When Cu5AgP [No. 123] (+2.4% biaxial strain parallel to (100), zero out-of-plane strain) is calculated with r2SCAN meta-GGA, the calculated band gap Eg is 0.00 eV.

When CsRbLi2SSe [Amm2] is calculated with DFT (PBEsol), the electron effective mass is 0.35 m_0.

We ran PET-OMat-S (machine-learned potential) on In4Bi3Ni5 [No. 156] and found that its min. optical phonon freq. at Γ (imag. as negative) is 25.46 cm-1.

When Mg3Al2S6 [R3] is calculated with r2SCAN meta-GGA, the calculated smallest direct gap is 3.660 eV.

When C18H4Cl4As4S4 [No. 2] is calculated with RS-DDH, the calculated band gap Eg is 2.08 eV.

We ran DFT-LDA on Ag2Au6Mn [No. 12] (-1.2% (100) biaxial strain) and found that its net spin moment is 0.47 μB per atom.

When EuRu2SiP [I4mm] is calculated with DFT (PBEsol), the ΔEf is -0.97 eV per atom.

When InGaS2 [P3m1] is calculated with rev-vdW-DF2, the compression modulus is 31 GPa.

When GaIn2RbI4 [No. 10] is calculated with DFT (PBEsol), the isotropic shear modulus μ (Hill approximation) is 6.87 GPa, the polycrystalline Young's modulus (Hill) is 18.12 GPa, the Poisson's ratio (Voigt–Reuss–Hill average) is 0.320, the aggregate compressional wave velocity VP is 2.373 km/s and the transverse wave speed cT in a polycrystalline solid is 1.221 km/s.

When Al2CS [I-42d] is calculated with PBEsol+D3, the average volume per atom is 15.2 Å³ per atom.

When Nb6SrO16 [No. 38] is calculated with r2SCAN meta-GGA, the directionally averaged hole effective mass (harmonic mean) is 2.533 m_0.

We ran HSE06 hybrid DFT on Ti2FeNi9 [P4/mmm] and found that its average volume per atom is 11.3 Å³ per atom.

We ran SCAN0 on Bi4Ag2Mg2Sr3 [No. 164] (+2.4% (0001) biaxial strain) and found that its calculated smallest direct gap is 0.556 eV.

We ran DFT-LDA on NiTi4InSe8 [No. 216] and found that its density of states N(E) averaged over approximately EF ± 0.4 eV is 0.672 states/eV per atom, its spin polarization near the Fermi level is 18.99 % and its largest local spin magnetic moment μ_spin is 0.399 μB.

When Al3AgEu [No. 107] is calculated with PET-OMat-S (machine-learned potential), the min. optical phonon freq. at Γ (imag. as negative) is 83.50 cm-1.

We ran DFT-LDA on Cs3Cl2Br [No. 187] (+1.6% strain along the [0001] axis, no transverse cell relaxation) (remark: doubtful) and found that its directionally averaged hole effective mass (harmonic mean) is 3.370 m_0.